First-principles data

mBEEF gives ordered HfSn$_{0.5}$Ge$_{0.5}$O$_4$ (I$\bar{4}$m2, #119) (remark: doubtful: it includes the strain energy of another functional's geometry) a formation energy referenced to the I41/amd phases of HfGeO$_4$ and HfSnO$_4$ of 11.69 meV atom⁻¹.